PBEsol predicts that Sr<sub>2</sub>MgAl<sub>2</sub>In [Cm] has a longitudinal speed of sound in a polycrystal of 4.446 km/s, a transverse speed of sound in a polycrystal of 2.630 km/s and an elastic Debye temperature of 289.0 K.
PBEsol gives RbZnCdBO3Cl2 [R3] a longitudinal speed of sound in a polycrystal of 3.674 km/s, a transverse speed of sound in a polycrystal of 1.864 km/s and an elastic Debye temperature of 218.4 K.
HSE12 gives Y<sub>6</sub>InBiCO [F-43m] a longitudinal speed of sound in a polycrystal of 4.886 km/s, a transverse speed of sound in a polycrystal of 2.861 km/s and an elastic Debye temperature of 334.2 K.
MACE-MPA-0 (machine-learned potential) gives Ga<sub>3</sub>AlSbP<sub>2</sub>N [Pmm2] a longitudinal speed of sound in a polycrystal of 5.200 km/s, a transverse speed of sound in a polycrystal of 2.825 km/s and an elastic Debye temperature of 349.0 K.
PET-OMAD-S (machine-learned potential) predicts that HfZr<sub>3</sub>C [Pm-3m] has a longitudinal speed of sound in a polycrystal of 4.974 km/s, a transverse speed of sound in a polycrystal of 2.657 km/s and an elastic Debye temperature of 331.4 K.
PBEsol predicts that GaAlBN3 [Imm2] has a longitudinal speed of sound in a polycrystal of 9.706 km/s, a transverse speed of sound in a polycrystal of 5.625 km/s and an elastic Debye temperature of 890.9 K.
HSE06 gives Sn<sub>5</sub>PbTe<sub>6</sub> [P-31m] a longitudinal speed of sound in a polycrystal of 3.240 km/s, a transverse speed of sound in a polycrystal of 1.792 km/s and an elastic Debye temperature of 185.1 K.
r2SCAN gives ordered Mg<sub>0.25</sub>Cd<sub>0.75</sub>As<sub>2</sub> [C222] a longitudinal speed of sound in a polycrystal of 3.723 km/s, a transverse speed of sound in a polycrystal of 2.021 km/s and an elastic Debye temperature of 229.1 K.
PET-OMat-S (machine-learned potential) predicts that Ta<sub>6</sub>GaSb [Pm-3] has a longitudinal speed of sound in a polycrystal of 4.097 km/s, a transverse speed of sound in a polycrystal of 1.813 km/s and an elastic Debye temperature of 231.9 K.
PBEsol predicts that CrCu<sub>5</sub> [Cmmm] (remark: doubtful: it relaxed to a cell whose proportions differ from the given one's by over 8%) has a longitudinal speed of sound in a polycrystal of 5.168 km/s, a transverse speed of sound in a polycrystal of 2.586 km/s and an elastic Debye temperature of 379.3 K.
PBEsol predicts that Cs<sub>6</sub>AgAu<sub>3</sub>I<sub>2</sub> [I4mm] has a longitudinal speed of sound in a polycrystal of 1.950 km/s, a transverse speed of sound in a polycrystal of 1.121 km/s and an elastic Debye temperature of 108.3 K.
PBEsol gives LaAgZnAl<sub>2</sub> [Imm2] a longitudinal speed of sound in a polycrystal of 4.795 km/s, a transverse speed of sound in a polycrystal of 2.653 km/s and an elastic Debye temperature of 323.2 K.
PET-OMat-S (machine-learned potential) gives YLaAgCu [F-43m] a longitudinal speed of sound in a polycrystal of 3.455 km/s, a transverse speed of sound in a polycrystal of 1.534 km/s and an elastic Debye temperature of 177.2 K.
PBEsol predicts that ordered AgI<sub>0.25</sub>Cl<sub>0.75</sub> [Pm-3m] has a longitudinal speed of sound in a polycrystal of 3.286 km/s, a transverse speed of sound in a polycrystal of 1.290 km/s and an elastic Debye temperature of 155.1 K.
SevenNet-l3i5+D3(BJ) (machine-learned potential) gives NaLuRuH<sub>6</sub> [F-43m] a longitudinal speed of sound in a polycrystal of 4.370 km/s, a transverse speed of sound in a polycrystal of 2.084 km/s and an elastic Debye temperature of 336.6 K.
MACE-MPA-0 (machine-learned potential) gives Sn6Si5Ge [Cm] a longitudinal speed of sound in a polycrystal of 4.426 km/s, a transverse speed of sound in a polycrystal of 2.235 km/s and an elastic Debye temperature of 247.3 K.